Simulation summary

INT1 for aqueous H2O2-mediated Sn–O cleavage in SnF3–OSn(OH)3 (SnO2 cluster model), with the O–O bond of H2O2 unbroken, 3 further explicit waters, etchant at 1 mol/L, a path on which the metal first binds the new group; at this point: with the bond whole and a new group other than water on the metal / ωB97M-V/SMD//B3LYP-D4 / Sn-O Wiberg bond order (bond to the leaving group): 0.61 / intrinsic atomic orbital charge on the central Sn: 2.04 e / intrinsic atomic orbital charge on the leaving O: -1.05 e
the second transition state in the aqueous cleavage of the Sn-O bond of Sn(OH)F2-OSn(OH)3 (a cluster model of SnO2) by HF with H3O⁺, 3 further explicit waters, etchant at 1 mol/L, its parts already together, a path on which the metal first binds the new group; at this point: Sn-O breaks / ωB97M-V/SMD//B3LYP-D4 / Sn-O Wiberg bond order (bond to the leaving group): 0.12 / intrinsic atomic orbital charge on the central Sn: 2.08 e / intrinsic atomic orbital charge on the leaving O: -0.86 e